* hydroxylated m-HfO₂(-111) termination (per nm²: 2.3 terminal OH, 2.3 μ-OH, 2.3 H₂O), N atom (bonded to 2 C and Hf; N-C 1.44 to 1.46 Å, N-Hf 2.04 Å) of intact adsorbed Hf(NMe2)4, coverage 0.76 per nm²: r2SCAN+rVV10 (remark: at best metastable, as a reacted form is lower; a bond of the surface opens) height above the adsorbate-free surface's top heavy atom 1.2 Å